Calculated properties

We ran r²SCAN+D3(BJ) on a neutral H vacancy in HSbS2 in P-1 (32-atom cell) and found that its average displacement of first-nearest-neighbor atoms away from the defect site is -0.182 Å and its maximum host-atom displacement Δr_max is 0.249 Å.
When nickel at the cobalt position in IrRhCoCu in P3m1 (substituted fraction x = 1/9) is calculated with r²SCAN, the electronic DOS in a window of about ±0.4 eV centered on the Fermi energy is 0.745 states/eV per atom, the spin polarisation near the Fermi level is -15.64 %, the net spin magnetic moment per cell is 28.88 μ_B and the largest local spin magnetic moment μ_spin is 2.126 μ_B.
We ran BLYP on the (10-10) face of HfZr2 in P6/mmm (8.6 Å thick layer) and found that its electronic DOS in a window of about ±0.2 eV centered on the Fermi energy is 1.413 states/eV per atom.
We ran WC on Cr3Ge in Pm-3n and found that its electronic DOS in a window of about ±0.4 eV centered on the Fermi energy is 0.762 states/eV per atom.
When copper at the magnesium position (12-fold site) in Mg2Si in Pnma (substituted fraction x = 1/16) is calculated with r²SCAN, the electronic DOS in a window of about ±0.4 eV centered on the Fermi energy is 0.216 states/eV per atom.
We ran HSE on Cd4S3Se in Pm and found that its calculated largest energy gap near the Fermi level is 1.893 eV and its calculated energy separation between the highest filled and lowest empty states is 1.893 eV.
When a neutral cesium vacancy defect (next to 4 Bi and 7 Cs) in Cs5KBi2 in P-6m2 (supercell of 32 atoms) is calculated with GGA-PBEsol, the electronic DOS in a window of about ±0.4 eV centered on the Fermi energy is 0.968 states/eV per atom.
When lead at the sodium position in K3NaCu2As2 in Pm (substituted fraction x = 1/4) is calculated with PET-OMAD-S (machine-learned potential), the substitutional energy is 1.06 eV.